crystal & symmetry & theory & remark & result \\
\hline
Pt2Pd2CoNi3 & C2/m & r2SCAN & - & avg. distance from Ni to its 12 NNs 2.651 angstrom; avg. distance from Co to its 12 NNs 2.651 angstrom \\
FeNiPd$_{7}$ & Fmm2, #42 & r2SCAN & - & avg. distance from Ni to its 12 NNs 2.685 angstrom \\
V$_{8}$NiPd$_{2}$Pt & C2/m, #12 & r2SCAN & - & avg. distance from Ni to its 12 NNs 2.677 angstrom; avg. distance from Pt to its 12 NNs 2.699 angstrom \\
MnCo$_{3}$Ni & Cm, #8 & PBEsol & doubtful & avg. distance from Ni to its 12 NNs 2.449 angstrom; avg. distance from Co to its 12 NNs 2.445 angstrom \\
Cr2Ni3AuPd2 & Fmmm & PBEsol & - & avg. distance from Ni to its 12 NNs 2.632 angstrom \\
CoNi$_{2}$Fe$_{3}$ & C2/m, #12 & PBEsol & - & avg. distance from Ni to its 12 NNs 2.478 angstrom; avg. distance from Co to its 12 NNs 2.481 angstrom \\
Nb$_{6}$Pt$_{3}$Cu$_{2}$Ni & C2/m, #12 & r2SCAN & - & avg. distance from Ni to its 12 NNs 2.787 angstrom; avg. distance from Cu to its 12 NNs 2.797 angstrom \\